Crystal	Space group	Method	Bulk modulus [GPa]
orthorhombic PbSbO2I	#63	r2SCAN	47
TaNbSn	I4mm	PBEsol	172